First-principles data

crystal  system  theory  remark  root-mean-square width of the entire electron spin resonance spectrum arising from indium, gallium and hydrogen hyperfine interactions [mT]  square root of the second central moment of the full EPR spectrum due to In, Ga and H hyperfine interactions without the nucleus contributing most [mT]  participation ratio P of the spin distribution (~170-atom cell, whole cell = 1)
amorphous indium gallium zinc oxide with an atomic ratio of In:Ga:Zn = 1:4:1  O vacancy holding one H (charge 0; as H on metal; the missing O was bonded to 1 In and 2 Ga; nearest metals Ga at 1.7 Å, Ga at 2.1 Å, In at 3.0 Å, Ga at 3.2 Å and Ga at 3.3 Å)  LAK on r2SCAN geometries  not checked against measurements; a learned potential made the glass; it may ionize in a larger cell; this form is never the stable one in HSE06  787.5  16.0  0.026